Simulation summary

carbon dioxide [P42/mnm, #136] (started as P41212) was studied in MACE-MPA-0 (machine-learned potential) (remark: doubtful: it includes the strain energy of another functional's geometry), where its relative total energy (Pa-3 phase taken as zero) equals 1.44 meV per atom. fluorite-type silica was studied in LDA, where its relative total energy (Pa-3 phase taken as zero) equals 731.0 meV per atom. wurtzite aluminum antimonide was studied in LDA, where its relative total energy (Pa-3 phase taken as zero) equals -83.66 meV per atom.